Simulation summary

## α-quartz SiO2 (space group P3221), As on Si's site next to C on O's site, net spin 2 μB at charge +3 and 1 μB at charge +2, in a metastable form at charge +2
DFT-r2SCAN results
remark: it has rearranged away from the named sites; one charge is never the lowest (negative U); the same atoms are lower as another defect; the spin is unsure; the pair isn't bound at some charges; an unsure charge correction; this method missed its lab check
(3+/2+) thermodynamic transition level above the valence band edge: 0.07 eV
(3+/2+) thermodynamic transition level below the conduction band edge: 6.53 eV

## rutile SnO2 (space group P4_2/mnm), Ca_Sn, total magnetic moment 3 μB for q = +1 and 2 μB for q = 0
DFT-HSE06 results
remark: the spin is unsure
(+/0) thermodynamic transition level above the valence band edge: 0.30 eV
donor ionization energy (+/0): 2.56 eV

## ordered Hf0.5Zr0.5O2 (space group Cmmm), Re_Hf
DD-RSH-CAM results
remark: spin-orbit coupling matters here, and is left out; less sure for a partly filled d or f shell
acceptor ionization energy (0/-): 5.24 eV
(0/-) thermodynamic transition level below the conduction band edge: 1.28 eV
(-/2-) thermodynamic transition level above the valence band edge: 5.94 eV
(-/2-) thermodynamic transition level below the conduction band edge: 0.58 eV

## Ge, Va_Ge–As_Ge, lowest-energy configuration for each charge state
DD-r2SCAN results
remark: the spin is unsure
acceptor ionization energy (0/-): 0.14 eV
pressure coefficient of the energy separation from the VBM up to the (0/-1) level: 0 meV/GPa
d[EC − ε(0/-1)]/dP: 48 meV/GPa

## ordered inverse spinel Zn2SnO4 (space group P4_122), N_i
r2SCAN with HSE06 band edges results
remark: a lower state may be missing; a charge may not be stable; the host's gap may be too narrow
acceptor ionization energy (0/-): 3.22 eV
(0/-) thermodynamic transition level below the conduction band edge: 0.05 eV

## β-Ga2O3 (space group C2/m), H_i–C_O, at the O site with 3 Ga neighbors (average distance 1.91 Å), spin moment 0 μB in the +3 charge state and 1 μB in the +2 charge state, with the +3 charge state in a metastable structure
DFT-r2SCAN results
remark: it has rearranged away from the named sites; one charge is never the lowest (negative U); this method missed its lab check
(3+/2+) thermodynamic transition level above the valence band edge: 1.65 eV
(3+/2+) thermodynamic transition level below the conduction band edge: 1.37 eV

## monoclinic ZrO2, Ga_Zr, total magnetic moment 1 μB for q = 0 and 0 μB for q = -1
DD-r2SCAN results
remark: the same atoms are lower as another defect
acceptor ionization energy (0/-): 1.27 eV
(0/-) thermodynamic transition level below the conduction band edge: 4.74 eV

## N adatom on freestanding monolayer 1T-PtS2
dielectric-dependent range-separated hybrid r2SCAN results
remark: the same atoms are lower as another defect; such values missed their lab check
(+/0) thermodynamic transition level above the valence band edge: 0.47 eV
donor ionization energy (+/0): 2.69 eV
(+1/0) charge transition level relative to the vacuum level: -6.79 eV
acceptor ionization energy (0/-): 1.82 eV
(0/-) thermodynamic transition level below the conduction band edge: 1.34 eV
(0/-1) charge transition level relative to the vacuum level: -5.44 eV

## ordered GeSe0.75S0.25 (space group P-1), Ga_Ge, ordered alloy, 2i site coordinated by 1 S and 2 Se, mean distance 2.53 Å
DFT-HSE06 results
remark: a charge may not be stable; not checked against measurements
(+/0) thermodynamic transition level above the valence band edge: 0.45 eV
donor ionization energy (+/0): 1.01 eV
acceptor ionization energy (0/-): 0.50 eV
(0/-) thermodynamic transition level below the conduction band edge: 0.96 eV

## ordered ZnSe0.25S0.75 (space group P-43m), O_i, ordered alloy
G0W0@r2SCAN + r2SCAN relaxation energies results
remark: a lower state may be missing; the host's gap may be too narrow; not converged with the cell's size; not checked against measurements
(+/0) thermodynamic transition level above the valence band edge: 0.41 eV
(0/2-) thermodynamic transition level above the valence band edge: 2.03 eV

## O on Se's site beside O on Se's site in the same plane in free-standing monolayer 2H-MoSe2
DFT-HSE06 results
remark: such values missed their lab check
(+/0) thermodynamic transition level above the valence band edge: -0.30 eV
donor ionization energy (+/0): 2.28 eV
(+1/0) charge transition level relative to the vacuum level: -6.02 eV

## α-Al2O3 (space group R-3c), Ge on Al's site next to N on O's site, in its lowest form at each charge
DD-r2SCAN results
remark: not checked against measurements
(+/0) thermodynamic transition level above the valence band edge: 3.14 eV
pressure coefficient of the energy separation from the VBM up to the (+1/0) level: -3 meV/GPa
d[EC − ε(+1/0)]/dP: 53 meV/GPa

## HfSiO4 (space group I41/amd), La on Hf's site next to P on Si's site, in its lowest form at each charge
DFT-r2SCAN results
remark: one charge would lose its carrier to a band; not checked against measurements
(+/0) thermodynamic transition level above the valence band edge: -0.11 eV
pressure coefficient of the energy separation from the VBM up to the (+1/0) level: 4 meV/GPa
d[EC − ε(+1/0)]/dP: 20 meV/GPa

## interstitially incorporated Sb in H-containing amorphous SiBCN (8% H), mean of per-cell minimum-energy sites
DD-PBE0 on r2SCAN geometries results
remark: not checked against measurements; the glass is a bond-switching model; the guest binds to a flaw of the glass in some cells; an electronic state is unsure; charge or spin leaves the guest in some cells
(+/0) thermodynamic transition level above the valence band edge: 1.59 eV

## wurtzite ZnO (space group P63mc), Au on Zn's site, net spin 1 μB at charge +2 and 0 μB at charge +1
DD-r2SCAN results
(2+/+) thermodynamic transition level above the valence band edge: 0.49 eV
(2+/+) thermodynamic transition level below the conduction band edge: 2.86 eV

## one Sr interstitial in porous carbon-doped oxide (SiCOH) with a methyl-to-Si ratio of 2/3, mean of per-cell minimum-energy sites
HSE06 on r2SCAN geometries results
remark: not checked against measurements; the glass is a bond-switching model
(2+/0) thermodynamic transition level above the valence band edge: 4.41 eV

## Al2SbAs (space group P-4m2), B on Sb's site, an ordered alloy
r2SCAN+rVV10 with HSE06 band edges results
remark: not converged with the cell's size; spin-orbit coupling matters here, and is left out
(-/2-) thermodynamic transition level above the valence band edge: 0.63 eV
(-/2-) thermodynamic transition level below the conduction band edge: 0.70 eV

## Cl on Se's site beside Cl on Se's site across the layer in free-standing monolayer 2H-WSe2
r2SCAN+rVV10 results
remark: such values missed their lab check
(2+/+) thermodynamic transition level above the valence band edge: 0.16 eV
(2+/+) thermodynamic transition level below the conduction band edge: 1.54 eV
(+2/+1) charge transition level relative to the vacuum level: -5.19 eV
(+/0) thermodynamic transition level above the valence band edge: 0.65 eV
donor ionization energy (+/0): 1.05 eV
(+1/0) charge transition level relative to the vacuum level: -4.70 eV

## diamond (C), Va_C–Be_C, lowest-energy configuration for each charge state
HSEsol results
(-/2-) thermodynamic transition level above the valence band edge: 2.76 eV
pressure coefficient of the energy separation from the VBM up to the (-1/-2) level: 6 meV/GPa
d[EC − ε(-1/-2)]/dP: -1 meV/GPa

## zinc-blende Si0.5Ge0.5, Ag_Si, ordered compound, not a random alloy, M_tot(q = -1) = 2 μB, M_tot(q = -2) = 1 μB
DFT-HSE06 results
remark: the spin is unsure
(-/2-) thermodynamic transition level above the valence band edge: 0.88 eV
(-/2-) thermodynamic transition level below the conduction band edge: 0.21 eV

## 4H-SiC, C_i–Mg_Si, k-type Si site, M = 1 μB (q = +1), M = 0 μB (q = 0), metastable structure at q = 0
HISS results
remark: it has rearranged away from the named sites; this method missed its lab check
(+/0) thermodynamic transition level above the valence band edge: 1.50 eV
donor ionization energy (+/0): 2.18 eV

## beta-Si3N4, Ti_Si–Si_N, lowest-energy configuration for each charge state
DFT-HSE06 results
remark: the spin is unsure; its two charges lie on unlike sites or axes; not checked against measurements
(2+/+) thermodynamic transition level above the valence band edge: 1.80 eV
pressure coefficient of the energy separation from the VBM up to the (+2/+1) level: 92 meV/GPa
d[EC − ε(+2/+1)]/dP: -79 meV/GPa

## zinc-blende ZnSe (space group F-43m), interstitial Pd
r2SCAN with HSE06 band edges results
remark: a lower state may be missing; less sure for a partly filled d or f shell; the host's gap may be too narrow
(+/0) thermodynamic transition level above the valence band edge: 0.80 eV
donor ionization energy (+/0): 1.62 eV

## cobalt interstitial in amorphous La2Hf2O7, mean of per-cell minimum-energy sites
HSE06 on r2SCAN geometries results
remark: not checked against measurements; a learned potential made the glass
(3+/2+) thermodynamic transition level above the valence band edge: 1.41 eV
(2+/+) thermodynamic transition level above the valence band edge: 3.51 eV
(+/0) thermodynamic transition level above the valence band edge: 4.10 eV